## Hf$_2$ZrSSe$_5$ (P3m1, No. 156), -1.6% biaxial strain in the (0001) plane
LDA results
strain energy: 4.939 meV per atom
mean in-plane stress σ$_∥$ (positive = tensile): -2.200 GPa

## zirconium niobium nitride Zr$_2$Nb$_3$N$_5$ (R-3m, No. 166)
r²SCAN results
mean density of states in a window of roughly ±0.2 eV centred on E$_F$: 0.417 states/eV per atom